With HSE06, we obtain for Cd3Zn2Mg3S8 [Pm] (remark: doubtful: it includes the strain energy of another functional's geometry) a mixing energy relative to Mg3Zn5S8 and Mg3Cd5S8 in the Pm structure of 5.761 meV per atom.